rhombohedral ULi6O6 [R-3m, #166], point defect Na(Li), 16.7% Na doping
functional: DFT-HSE06
remark: doubtful: two programs disagree under PBEsol
change in volume per atom: 2.582 %

monoclinic TaCaBa2O6 [C2/m, #12], (010) surface plane, 8.9 Å thin film
functional: SevenNet-l3i5 (machine-learned potential)
surface energy: 0.9 J/m2

Ta2Si [I4/mcm]
functional: DFT-r2SCAN
lattice constant a: 6.167 Å
lattice constant c: 5.051 Å
experiment: a = 6.157, c = 5.04 Å (CuAl2 type)

tetragonal AlCo2U2 [P4/mbm, #127], (100) surface plane, 10.5 Å thin film
functional: DFT-PBEsol
net magnetic moment: 0.3 μB/atom

monoclinic WSi2O6 [C2/c, #15], (001) surface plane, 4.8 Å thin film
functional: TASK
ionization energy: 5.2 eV

RbCl2 [I4/mmm]
functional: DFT-PBEsol
theoretical band gap: 2.6 eV

LaPtGe2 [P21/m], neutral Pt vacancy, 32-atom cell
functional: revTPSS
density of states within about 0.4 eV of the Fermi level: 0.425 states/eV per atom

tetragonal NiPtFe3Mn3 [P4mm, #99], vanadium substitutional on manganese (next to 4 Fe, 4 Mn and 4 Ni), site fraction 1/12
functional: MACE-MPA-0 (machine-learned potential)
substitution energy: -0.5 eV

Pd2BaSb2, (100)-oriented film, ~7 Å thick, outermost Pd replaced by Ni
functional: vdW-DF3-opt1
theoretical band gap: 0.0 eV

K2PbSeTe [P21/m]
functional: r2SCAN+D3(BJ)
remark: doubtful: it includes the strain energy of another functional's geometry
formation energy: -1.0 eV/atom

orthorhombic IrSr2O3 [Immm, #71], (100) surface plane, 3.6 Å thin film
functional: HSEsol
density of states within about 0.2 eV of the Fermi level: 0.445 states/eV per atom

Nb2AuC [R-3m], Cu substituting for Au, 1 in 7
functional: DFT-r2SCAN
lattice constant a: 3.156 Å
lattice constant c: 20.74 Å
mean distance from the doped site to its 12 nearest neighbours: 2.979 Å
change in volume per atom: -0.830 %